Simulation summary

Crystal  Symmetry  Functional  Shear modulus (Hill average) [GPa]  Young's modulus (Hill average) [GPa]  Elastic constant C11 [GPa]  Elastic constant C12 [GPa]  Elastic constant C13 [GPa]  Elastic constant C33 [GPa]
Ta8C5  R-3m  SevenNet-l3i5 (machine-learned potential)  85.57  229.1  352.6  163.8  184.0  366.3